First-principles data

CuHfSi₂ (P4/nmm) ((001) biaxial strain, ε_∥ = +2.4%, ε_⊥ = 0) was studied in DFT-HSE06, where its N(E) within ~0.2 eV of E_F equals 0.332 states/eV per atom, its total energy per atom referenced to zero strain equals 17.91 meV per atom and its mean in-plane stress (negative in compression) equals 7.437 GPa.

Within DFT-r2SCAN, Cu₃Mg₂P (R3̄m) is found to have a N(E) within ~0.2 eV of E_F of 0.244 states/eV per atom.